DFT results

At the r2SCAN meta-GGA level, ZrHfY₄P₆ (Cmmm, orthorhombic) shows a DOS near EF (about ±0.4 eV) of 0.253 states/eV per atom, a maximum zone-centre phonon frequency ω_max of the modelled cell of 336.1 cm-1 and a mixing enthalpy with respect to I4/mmm Y₂ZrP₃ and I4/mmm Y₂HfP₃ of -0.221 meV/atom.
At the DFT (PBEsol) level, PdCr₃N (Pm3̄m, cubic) shows a DOS near EF (about ±0.4 eV) of 1.281 states/eV per atom and a maximum zone-centre phonon frequency ω_max of the modelled cell of 691.2 cm-1.
At the r2SCAN meta-GGA level, W₄Si₃C (Fmm2, orthorhombic) shows a DOS near EF (about ±0.4 eV) of 0.327 states/eV per atom, a maximum zone-centre phonon frequency ω_max of the modelled cell of 496.1 cm-1 and a mixing enthalpy with respect to P6̄m2 WC and P6̄m2 WSi of 276.3 meV/atom.
According to LAK, VTa₂ (P4/nmm, tetragonal) has a DOS near EF (about ±0.4 eV) of 1.316 states/eV per atom.
At the HSE06 hybrid DFT level, TiHf₂N₂ (C2/m, monoclinic) shows a DOS near EF (about ±0.4 eV) of 0.324 states/eV per atom.
According to r2SCAN+SOC, AlMoSb (I4mm, tetragonal) has a DOS near EF (about ±0.4 eV) of 0.130 states/eV per atom.
At the BEEF-vdW level, Sc₆AsPS₄ (C2/m, monoclinic) shows a DOS near EF (about ±0.4 eV) of 0.483 states/eV per atom and a mixing enthalpy with respect to P3̄m1 Sc₃AsS₂ and P3̄m1 Sc₃PS₂ of 1.428 meV/atom.
At the HISS level, NiPdCaP₂ (F222, orthorhombic) shows a DOS near EF (about ±0.4 eV) of 0.293 states/eV per atom.
According to DFT-LDA, α-Ti has a DOS near EF (about ±0.4 eV) of 1.290 states/eV per atom.
According to DFT (PBEsol), AlGa₂N₂P (P3m1, trigonal) has a DOS near EF (about ±0.4 eV) of 0.073 states/eV per atom, an arithmetic mean of the Voigt and Reuss shear moduli of 67.76 GPa, a modulus of elasticity (Hill average) of 174.2 GPa, an elastic stiffness c11 of 225.8 GPa, an elastic stiffness c12 of 90.44 GPa and an elastic stiffness c13 of 81.68 GPa.
At the HSE06 hybrid DFT level, Au₂Ru₂MoTa (Amm2, orthorhombic) shows a DOS near EF (about ±0.4 eV) of 0.443 states/eV per atom.
According to r2SCAN+rVV10, Au₂Pt₄CdMg₅ (I4/mmm, tetragonal) (at 10 gigapascals) has a DOS near EF (about ±0.4 eV) of 0.218 states/eV per atom.
At the DFT (PBEsol) level, BaMn2PbGe (Cmcm) (remark: not the ground state) shows a DOS near EF (about ±0.4 eV) of 0.803 states/eV per atom, a spin polarization near the Fermi level of -14.77 %, an arithmetic mean of the Voigt and Reuss shear moduli of 25.66 GPa, a modulus of elasticity (Hill average) of 64.53 GPa, a maximum zone-centre phonon frequency ω_max of the modelled cell of 251.4 cm-1 and a largest local magnetic moment (spin contribution) of 3.321 μ_B.
At the optPBE-vdW level, InCdTi₁₀ (C2/m, monoclinic) shows a DOS near EF (about ±0.4 eV) of 1.389 states/eV per atom.
At the DFT-LDA level, In7N3Sb4 (R3) (at 4 GPa) shows a DOS near EF (about ±0.4 eV) of 0.192 states/eV per atom.
According to SOGGA, Ag₂Ta₃ (Fmmm, orthorhombic) has a DOS near EF (about ±0.4 eV) of 0.581 states/eV per atom.